Simulation summary

| Compound | System | Functional | Remark | Result |
|---|---|---|---|---|
| GaAlAs₂:Si (P-4m2, [Si] = 3.4×10²⁰ cm⁻³, 1.56% of As sites) | ordered alloy, periodic array of neutral dopants, at the undoped r2SCAN lattice, no spin-orbit coupling | r²SCAN | not checked against measurements | hole–dopant scattering potential (rms matrix element × cell volume) for states 0.48 Å⁻¹ apart and 0.17 eV from the band edge 51 eV Å³ |
| beryllium-doped GaP (F-43m) with a dopant concentration of 3.9×10²⁰ atoms/cm³ (1.56% of the gallium replaced) | periodic array of neutral dopants, at the undoped r2SCAN lattice, no spin-orbit coupling | r²SCAN | not checked against measurements | hole–dopant scattering potential (rms matrix element × cell volume) for states 0.50 Å⁻¹ apart and 0.20 eV from the band edge 20 eV Å³ |
| heavily cadmium-doped AlP (F-43m, 1.5×10²¹ dopant atoms/cm³ on 6.25% of the aluminum sites) | periodic array of neutral dopants, at the undoped r2SCAN lattice, no spin-orbit coupling | TASK on r2SCAN geometries | not checked against measurements | hole–dopant scattering potential (rms matrix element × cell volume) for states 0.81 Å⁻¹ apart and 0.16 eV from the band edge 120 eV Å³ |